crystal, case, theory, remark, bond length d(Cl-Sb) [Å], z − z(top heavy atom of the adsorbate-free surface) [Å]
α-cristobalite SiO2(101) with 4.9 single silanols per nm², "Cl atom (in Cl2Sb; bonded to Sb; one of 2 alike) of the adsorbed product of the step O-H* + SbCl3 → O-SbCl2* + HCl, coverage 0.61 per nm²", r2SCAN+rVV10, the product may have lower forms, 2.36, 2.3
β-Si3N4 (0001) with surface densities of 6.0 nm⁻² for NH2 and 6.0 nm⁻² for NH, "Cl atom (in Cl2Sb; bonded to Sb; one of 2 alike) of the adsorbed product of the step N-H* + SbCl3 → N-SbCl2* + HCl, coverage 0.67 per nm²", r2SCAN+rVV10, the product may have lower forms, 2.41, 2.5